{"formula": "Ta4WTi2C7", "sg": "Cm", "case": "-2.4% biaxial strain in the (001) plane, other dimensions held", "xc": "PET-OMAD-S (machine-learned potential)", "energy relative to the unstrained cell [meV/atom]": 26.75, "mean in-plane stress, positive in tension [GPa]": -17.87}